DFT results

fluorinated α-Al2O3(1-102), with 8.2 terminal F and 8.2 bridging F per nm², recoil ejection of AlF from the surface, kick along the outward normal to the group AlF as a whole with ligands that it shared with its neighbours, which has 5 Al-O and 2 F-Al bonds to the surface and whose Al lies 3.19 Å below the highest atom, 1.22 nm² cell at 0 K, one trajectory after a recoil of 21.16 eV
functional: r²SCAN molecular dynamics
AlF displacement along the outward normal at t = 5.82 fs: 0.530 Å
AlF displacement along the outward normal at t = 12.35 fs: 1.06 Å
AlF displacement along the outward normal at t = 20 fs: 1.57 Å
AlF displacement along the outward normal at t = 28.07 fs: 2.03 Å
AlF displacement along the outward normal at t = 37.5 fs: 2.52 Å
AlF displacement along the outward normal at t = 47.71 fs: 3.02 Å